SrNbO3 (No. 127) (+1.6% uniaxial deformation along [001]) was studied in DFT (LDA), where its average transverse strain equals -0.545 %.

Within PBE+D3(BJ), ordered AgCl0.25I0.75 (No. 156) (+1% uniaxial deformation along [11-20]) is found to have an average transverse strain of -0.408 %.

ordered In0.5Ga0.5N (No. 156) (+2% uniaxial deformation along [11-20]) was studied in DFT-PBE, where its average transverse strain equals -0.533 %.

Within DFT-PBEsol, CdInAlO4 (No. 160) (-1% uniaxial deformation along [11-20]) is found to have an average transverse strain of 0.332 %.

Within DFT-PBE, SnP3 (No. 166) (+4.5% uniaxial deformation along [0001]) is found to have an average transverse strain of -0.908 %.

Within PBE+D3(BJ), Mo3ReS6Se2 (No. 187) (+1% uniaxial deformation along [1-100]) is found to have an average transverse strain of -0.200 %.

Nb2CN (No. 129) (+4.5% uniaxial deformation along [001]) was studied in DFT-PBE, where its average transverse strain equals -0.652 %.

Cu2CdTiTe4 (No. 121) (-0.5% uniaxial deformation along [110]) was studied in DFT-PBE, where its average transverse strain equals 0.175 %.

Within DFT-r2SCAN, HfTiNbN3 (No. 164) (-1.5% uniaxial deformation along [0001]) is found to have an average transverse strain of 0.534 %.

ScInB2O6 (No. 148) (-1.2% uniaxial deformation along [1-100]) was studied in DFT-PBEsol, where its average transverse strain equals 0.433 %.

Within DFT-PBEsol, wurtzite BeO (+3% uniaxial deformation along [0001]) is found to have an average transverse strain of -0.414 %.

Within DFT-PBE, CsP4F13 (I-4) (-0.75% uniaxial strain along [001]) is found to have an average transverse strain of 0.269 %.

ordered Sc0.625Al0.375N (No. 166) (-4.5% uniaxial deformation along [1-100]) was studied in DFT-r2SCAN, where its average transverse strain equals 1.046 %.

Within DFT-PBEsol, CdHgZn2Te4 (I-4) (+2.25% uniaxial strain along [110]) is found to have an average transverse strain of -0.716 %.

Within DFT-PBE, wurtzite HgS (-3.6% uniaxial deformation along [11-20]) is found to have an average transverse strain of 1.247 %.

Within DFT-PBE, rutile GeO2 (P42/mnm) (+1.5% uniaxial strain along [110]) is found to have an average transverse strain of -0.117 %.